DFT results

* monoclinic Li2Mn3GaO8 (#12): r2SCAN+U hole effective mass at 21° from the normal to the ab plane 1.1 m₀, effective mass of holes in the b direction 3.5 m₀
* rhombohedral Li2HfI6 (#148): r2SCAN+rVV10 hole effective mass in the ab plane 2.3 m₀, m_h* (∥ c) 0.57 m₀
* tetragonal K3AuBr2 (#139): r2SCAN+rVV10 hole effective mass in the ab plane 3.2 m₀
* orthorhombic TlTaWO6 (#46): r2SCAN meta-GGA m_h* along a 4.1 m₀, effective mass of holes in the b direction 5.3 m₀, m_h* (∥ c) 13 m₀
* triclinic C7H5BrClNO2 (#1): r2SCAN+rVV10 m_h* (2° from a) 21 m₀
* triclinic C8H10Br2N6O2Zn (#2): r2SCAN+rVV10 hole effective mass m_h* at 12° to the [1−10] axis 5.6 m₀, hole effective mass m_h* at 7° to the [110] axis 10 m₀
* tetragonal CsRbK2H4 (#139): r2SCAN+rVV10 hole effective mass in the ab plane 0.79 m₀, m_h* (∥ c) 2.0 m₀
* triclinic Mg(H2PO4)2·4H2O (#2): r2SCAN+rVV10 hole effective mass at 18° from the normal to the ab plane 8.7 m₀, hole effective mass m_h* at 14° to the [111] axis 23 m₀
* orthorhombic Sc2InPuO8 (#65): r2SCAN meta-GGA m_h* (∥ c) 1.6 m₀, m_h* along a 2.4 m₀, effective mass of holes in the b direction 8.7 m₀
* rhombohedral Ca3YRhO6 (#167): r2SCAN meta-GGA hole effective mass in the ab plane 3.8 m₀, m_h* (∥ c) 4.7 m₀
* monoclinic Na4NiRhO6 (#5): r2SCAN+U m_h* (5° from a) 3.4 m₀, effective mass of holes in the b direction 8.5 m₀, hole effective mass at 5° from the normal to the ab plane 9.7 m₀
* HfVF6 (C2/m): r2SCAN+U hole effective mass m_h* at 2° from the (100) normal 16 m₀, effective mass of holes in the b direction 21 m₀, hole effective mass m_h* at 2° from [001] 22 m₀